{"compound": "reaction Ru(PhEt)* + O* → Ru* + cyclo[C(CH2CH3)(O)CHCHCHCHCH]* on Ru(0001)", "system": "PhEt: ethylbenzene", "method": "harmonic transition-state theory on optB88-vdW//rev-vdW-DF2", "remark": "the same calculation in rev-vdW-DF2 missed its lab check on barriers; only an estimate, as no saddle converged", "common logarithm of the rate constant of the forward reaction in s⁻¹ per site, at 200 °C and unit coverages": -11.3, "common logarithm of the rate constant of the forward reaction in s⁻¹ per site, at 300 °C and unit coverages": -7.4, "common logarithm of the rate constant of the forward reaction in s⁻¹ per site, at 400 °C and unit coverages": -4.6, "log10(k_rev/s⁻¹) at 300 °C, per site at unit coverages": 3.6}
{"compound": "the reaction SiH2Cl* → SiHCl* + H* on Si-terminated TaSi2(10-12)", "method": "harmonic transition-state theory on RPBE//rev-vdW-DF2", "remark": "further bonds break past the saddle", "log10 of the rate constant of the forward reaction in s⁻¹ at 200 °C": 13.0, "log10 of the rate constant of the forward reaction in s⁻¹ at 300 °C": 13.1, "log10 of the rate constant of the forward reaction in s⁻¹ at 400 °C": 13.1, "log10(k_rev/s⁻¹) at 300 °C, per site at unit coverages": 10.5}